- orthorhombic Ga3Au3Sb2 [Pmm2]: PET-OMAD-S (machine-learned potential) volume 22.1 Å³/atom
- tetragonal MoWO6 [P4mm], ε_biax = -1.5% in the (001) plane: DFT (PBE) (remark: doubtful) mean in-plane stress, positive in tension -5.250 GPa